First-principles data

When the reaction H2* → 2 H* on Rh(111) precovered with 2.5 MeCp per nm² (surface cell area 1.57 nm²) is calculated with harmonic transition-state theory on r2SCAN+rVV10//rev-vdW-DF2 (remark: the same calculation in rev-vdW-DF2 missed its lab check on clean surfaces' barriers; no saddle, as the path falls straight to the products; the slab's lower magnetic state isn't used), the log10 of the backward rate constant in s⁻¹ (300 °C, per site at unit coverages) is 6.7.
We ran RPBE on r2SCAN geometries on a gallium-for-nitrogen substitution in tungsten mononitride (WN) (Pm-3m, No. 221) (chemical-potential range limited by precipitation of the pure elements or by vacancies forming spontaneously, without other compounds as competing phases) (remark: not checked against measurements) and found that its solution energy (W-rich, Ga from bulk Ga) is 2.73 eV and its solution energy (N-rich, Ga from bulk Ga) is 3.21 eV.